α-Ga2O3 (R-3c) / DFT-PBE / calculated band gap: 2.67 eV; vs experiment: band gap 5.1 eV (α, corundum)
hexagonal CdPb (P-6m2), (11-20) slab, thickness t = 6.8 Å / DFT-PBE (remark: doubtful) / density of states within about 0.2 eV of the Fermi level: 0.350 states/eV per atom
ordered Al0.25Ga0.75Te0.5Se0.25S0.25, two-dimensional (2D) nanosheet / DFT-PBEsol / mean distance to the nearest neighbour: 2.452 Å / height between the outermost atoms: 5.208 Å / lattice constant a: 3.872 Å / lattice constant b: 6.638 Å / mean distance from Ga to its 4 nearest neighbours: 2.514 Å / mean distance from Al to its 4 nearest neighbours: 2.514 Å
orthorhombic LiC (Immm), (100) slab, thickness t = 10.9 Å / DFT (LDA) / calculated smallest direct gap: 3.371 eV